First-principles data

| Formula | Case | Theory | B–N(leaving group) distance [Å] | new-bond length d(B–O) [Å] | Angle between the newly formed bond and the leaving-group bond [degrees] |
|---|---|---|---|---|---|
| second intermediate in the aqueous cleavage of the B-N bond of B(NH2)2-NHB(NH2)2 (a cluster model of boron nitride) by H3PO4 | 3 further explicit waters, etchant at 1 mol/L, associative path; at this point: adduct | B3LYP-D4/C-PCM | 1.580 | 1.416 | 112 |